Q: What does G0W0@ωB97X-D3(BJ)//ωB97X-D3(BJ) give for gaseous Ni(MeCp)H (name: hydrido(methylcyclopentadienyl)nickel) (remark: not checked against measurements)?
A: The binding energy of occupied level 19 counted down from the HOMO, degenerate levels counted once is 13.7 eV, the binding energy of occupied level 20 counted down from the HOMO, degenerate levels counted once is 14.0 eV, the binding energy of occupied level 21 counted down from the HOMO, degenerate levels counted once is 14.2 eV, the binding energy of occupied level 22 counted down from the HOMO, degenerate levels counted once is 14.4 eV, the binding energy of occupied level 23 counted down from the HOMO, degenerate levels counted once is 14.8 eV and the binding energy of occupied level 24 counted down from the HOMO, degenerate levels counted once is 17.0 eV.

Task: estimate the G0W0@ωB97X-D3(BJ)//ωB97X-D3(BJ) result for gaseous SiF2(OiPr) (name: difluoro(isopropoxo)silicon) (remark: not checked against measurements).
Answer: binding energy of occupied level 19 counted down from the HOMO, degenerate levels counted once 20.4 eV, binding energy of occupied level 20 counted down from the HOMO, degenerate levels counted once 20.4 eV, binding energy of occupied level 21 counted down from the HOMO, degenerate levels counted once 23.0 eV, binding energy of occupied level 22 counted down from the HOMO, degenerate levels counted once 25.3 eV, binding energy of occupied level 23 counted down from the HOMO, degenerate levels counted once 31.7 eV and binding energy of occupied level 24 counted down from the HOMO, degenerate levels counted once 37.3 eV

Task: estimate the G0W0@ωB97X-D3(BJ)//ωB97X-D3(BJ) result for gaseous InMe(hfac) (name: (hexafluoroacetylacetonato)(methyl)indium) (remark: not checked against measurements).
Answer: binding energy of occupied level 19 counted down from the HOMO, degenerate levels counted once 17.1 eV, binding energy of occupied level 20 counted down from the HOMO, degenerate levels counted once 18.5 eV, binding energy of occupied level 21 counted down from the HOMO, degenerate levels counted once 18.6 eV, binding energy of occupied level 22 counted down from the HOMO, degenerate levels counted once 20.5 eV, binding energy of occupied level 23 counted down from the HOMO, degenerate levels counted once 21.1 eV and binding energy of occupied level 24 counted down from the HOMO, degenerate levels counted once 22.1 eV

Q: What does G0W0@ωB97X-D3(BJ)//ωB97X-D3(BJ) give for gaseous Si(iPr)F2 (name: difluoro(isopropyl)silicon) (remark: not checked against measurements)?
A: The binding energy of occupied level 19 counted down from the HOMO, degenerate levels counted once is 22.8 eV, the binding energy of occupied level 20 counted down from the HOMO, degenerate levels counted once is 25.4 eV, the binding energy of occupied level 21 counted down from the HOMO, degenerate levels counted once is 37.0 eV and the binding energy of occupied level 22 counted down from the HOMO, degenerate levels counted once is 37.5 eV.

Q: What does G0W0@ωB97X-D3(BJ)//ωB97X-D3(BJ) give for gaseous RhCp(C2Me2) (name: (2-butyne)(cyclopentadienyl)rhodium) (remark: not checked against measurements)?
A: The binding energy of occupied level 19 counted down from the HOMO, degenerate levels counted once is 21.3 eV, the binding energy of occupied level 20 counted down from the HOMO, degenerate levels counted once is 22.6 eV, the binding energy of occupied level 21 counted down from the HOMO, degenerate levels counted once is 23.1 eV, the binding energy of occupied level 22 counted down from the HOMO, degenerate levels counted once is 24.4 eV and the binding energy of occupied level 23 counted down from the HOMO, degenerate levels counted once is 27.1 eV.

Q: What does G0W0@ωB97X-D3(BJ)//ωB97X-D3(BJ) give for gaseous Mo(EtCp)(CO)2 (name: dicarbonyl(ethylcyclopentadienyl)molybdenum) (remark: not checked against measurements)?
A: The binding energy of occupied level 19 counted down from the HOMO, degenerate levels counted once is 17.6 eV, the binding energy of occupied level 20 counted down from the HOMO, degenerate levels counted once is 17.9 eV, the binding energy of occupied level 21 counted down from the HOMO, degenerate levels counted once is 17.9 eV, the binding energy of occupied level 22 counted down from the HOMO, degenerate levels counted once is 18.0 eV, the binding energy of occupied level 23 counted down from the HOMO, degenerate levels counted once is 18.4 eV and the binding energy of occupied level 24 counted down from the HOMO, degenerate levels counted once is 20.6 eV.

Task: estimate the G0W0@ωB97X-D3(BJ)//ωB97X-D3(BJ) result for gaseous IrCl(OH) (name: chloro(hydroxo)iridium) (remark: not checked against measurements).
Answer: binding energy of occupied level 19 counted down from the HOMO, degenerate levels counted once 30.8 eV and binding energy of occupied level 20 counted down from the HOMO, degenerate levels counted once 31.5 eV

Q: What does G0W0@ωB97X-D3(BJ)//ωB97X-D3(BJ) give for gaseous InMe(OAc) (name: (acetato)(methyl)indium) (remark: not checked against measurements)?
A: The binding energy of occupied level 19 counted down from the HOMO, degenerate levels counted once is 24.5 eV, the binding energy of occupied level 20 counted down from the HOMO, degenerate levels counted once is 30.0 eV and the binding energy of occupied level 21 counted down from the HOMO, degenerate levels counted once is 33.0 eV.

Task: estimate the G0W0@ωB97X-D3(BJ)//ωB97X-D3(BJ) result for gaseous Al(acac)2 (name: bis(acetylacetonato)aluminium) (remark: not checked against measurements).
Answer: binding energy of occupied level 19 counted down from the HOMO, degenerate levels counted once 13.7 eV, binding energy of occupied level 20 counted down from the HOMO, degenerate levels counted once 14.0 eV, binding energy of occupied level 21 counted down from the HOMO, degenerate levels counted once 14.1 eV, binding energy of occupied level 22 counted down from the HOMO, degenerate levels counted once 14.4 eV, binding energy of occupied level 23 counted down from the HOMO, degenerate levels counted once 15.1 eV and binding energy of occupied level 24 counted down from the HOMO, degenerate levels counted once 15.1 eV

Task: estimate the G0W0@ωB97X-D3(BJ)//ωB97X-D3(BJ) result for gaseous RhCp(N2) (name: (cyclopentadienyl)(dinitrogen)rhodium) (remark: not checked against measurements; a ground state's spin is unsure).
Answer: binding energy of occupied level 19 counted down from the HOMO, degenerate levels counted once 22.4 eV, binding energy of occupied level 20 counted down from the HOMO, degenerate levels counted once 26.8 eV and binding energy of occupied level 21 counted down from the HOMO, degenerate levels counted once 34.5 eV

Q: What does G0W0@ωB97X-D3(BJ)//ωB97X-D3(BJ) give for gaseous Co(CO)2(NO)(N2) (name: dicarbonyl(dinitrogen)(nitrosyl)cobalt) (remark: not checked against measurements; spin-contaminated)?
A: The binding energy of occupied level 19 counted down from the HOMO, degenerate levels counted once is 20.2 eV, the binding energy of occupied level 20 counted down from the HOMO, degenerate levels counted once is 20.7 eV, the binding energy of occupied level 21 counted down from the HOMO, degenerate levels counted once is 22.2 eV, the binding energy of occupied level 22 counted down from the HOMO, degenerate levels counted once is 35.2 eV, the binding energy of occupied level 23 counted down from the HOMO, degenerate levels counted once is 35.4 eV and the binding energy of occupied level 24 counted down from the HOMO, degenerate levels counted once is 35.8 eV.

Q: What does G0W0@ωB97X-D3(BJ)//ωB97X-D3(BJ) give for gaseous NbCl4(NHMe) (name: tetrachloro(methylamido)niobium) (remark: not checked against measurements)?
A: The binding energy of occupied level 19 counted down from the HOMO, degenerate levels counted once is 25.1 eV and the binding energy of occupied level 20 counted down from the HOMO, degenerate levels counted once is 27.9 eV.

Task: estimate the G0W0@ωB97X-D3(BJ)//ωB97X-D3(BJ) result for gaseous RhCp(cod) (name: (1,5-cyclooctadiene)(cyclopentadienyl)rhodium) (remark: not checked against measurements).
Answer: binding energy of occupied level 19 counted down from the HOMO, degenerate levels counted once 16.2 eV, binding energy of occupied level 20 counted down from the HOMO, degenerate levels counted once 16.9 eV, binding energy of occupied level 21 counted down from the HOMO, degenerate levels counted once 17.4 eV, binding energy of occupied level 22 counted down from the HOMO, degenerate levels counted once 17.8 eV, binding energy of occupied level 23 counted down from the HOMO, degenerate levels counted once 19.2 eV and binding energy of occupied level 24 counted down from the HOMO, degenerate levels counted once 21.1 eV

Task: estimate the G0W0@ωB97X-D3(BJ)//ωB97X-D3(BJ) result for gaseous SiH(OEt)2 (name: diethoxohydridosilicon) (remark: not checked against measurements).
Answer: binding energy of occupied level 19 counted down from the HOMO, degenerate levels counted once 31.0 eV and binding energy of occupied level 20 counted down from the HOMO, degenerate levels counted once 31.5 eV

Task: estimate the G0W0@ωB97X-D3(BJ)//ωB97X-D3(BJ) result for gaseous Co(OAc)3 (name: tris(acetato)cobalt) (remark: not checked against measurements).
Answer: binding energy of occupied level 19 counted down from the HOMO, degenerate levels counted once 30.3 eV and binding energy of occupied level 20 counted down from the HOMO, degenerate levels counted once 33.6 eV

Task: estimate the G0W0@ωB97X-D3(BJ)//ωB97X-D3(BJ) result for gaseous InMe2(NMe3) (name: dimethyl(trimethylamine)indium) (remark: not checked against measurements).
Answer: binding energy of occupied level 19 counted down from the HOMO, degenerate levels counted once 23.7 eV and binding energy of occupied level 20 counted down from the HOMO, degenerate levels counted once 29.5 eV

Task: estimate the G0W0@ωB97X-D3(BJ)//ωB97X-D3(BJ) result for gaseous Nb(O)H(OiPr)2 (name: hydridodiisopropoxooxoniobium) (remark: not checked against measurements).
Answer: binding energy of occupied level 19 counted down from the HOMO, degenerate levels counted once 24.7 eV, binding energy of occupied level 20 counted down from the HOMO, degenerate levels counted once 26.3 eV and binding energy of occupied level 21 counted down from the HOMO, degenerate levels counted once 30.4 eV

Task: estimate the G0W0@ωB97X-D3(BJ)//ωB97X-D3(BJ) result for gaseous Ni(OAc) (name: (acetato)nickel) (remark: not checked against measurements).
Answer: binding energy of occupied level 19 counted down from the HOMO, degenerate levels counted once 29.6 eV and binding energy of occupied level 20 counted down from the HOMO, degenerate levels counted once 32.7 eV

Task: estimate the G0W0@ωB97X-D3(BJ)//ωB97X-D3(BJ) result for gaseous Ni(OMe)2 (name: dimethoxonickel) (remark: not checked against measurements).
Answer: binding energy of occupied level 19 counted down from the HOMO, degenerate levels counted once 22.0 eV, binding energy of occupied level 20 counted down from the HOMO, degenerate levels counted once 30.1 eV and binding energy of occupied level 21 counted down from the HOMO, degenerate levels counted once 30.5 eV

Q: What does G0W0@ωB97X-D3(BJ)//ωB97X-D3(BJ) give for gaseous TiCl3(OiPr) (name: trichloro(isopropoxo)titanium) (remark: not checked against measurements)?
A: The binding energy of occupied level 19 counted down from the HOMO, degenerate levels counted once is 25.2 eV and the binding energy of occupied level 20 counted down from the HOMO, degenerate levels counted once is 31.2 eV.

Q: What does G0W0@ωB97X-D3(BJ)//ωB97X-D3(BJ) give for gaseous Ni(MeCp)F (name: fluoro(methylcyclopentadienyl)nickel) (remark: not checked against measurements)?
A: The binding energy of occupied level 19 counted down from the HOMO, degenerate levels counted once is 14.2 eV, the binding energy of occupied level 20 counted down from the HOMO, degenerate levels counted once is 14.3 eV, the binding energy of occupied level 21 counted down from the HOMO, degenerate levels counted once is 14.4 eV, the binding energy of occupied level 22 counted down from the HOMO, degenerate levels counted once is 15.1 eV, the binding energy of occupied level 23 counted down from the HOMO, degenerate levels counted once is 15.2 eV and the binding energy of occupied level 24 counted down from the HOMO, degenerate levels counted once is 17.4 eV.

Task: estimate the G0W0@ωB97X-D3(BJ)//ωB97X-D3(BJ) result for gaseous Ni(MeCp) (name: (methylcyclopentadienyl)nickel) (remark: not checked against measurements).
Answer: binding energy of occupied level 19 counted down from the HOMO, degenerate levels counted once 13.4 eV, binding energy of occupied level 20 counted down from the HOMO, degenerate levels counted once 14.3 eV, binding energy of occupied level 21 counted down from the HOMO, degenerate levels counted once 14.3 eV, binding energy of occupied level 22 counted down from the HOMO, degenerate levels counted once 16.3 eV, binding energy of occupied level 23 counted down from the HOMO, degenerate levels counted once 17.2 eV and binding energy of occupied level 24 counted down from the HOMO, degenerate levels counted once 17.6 eV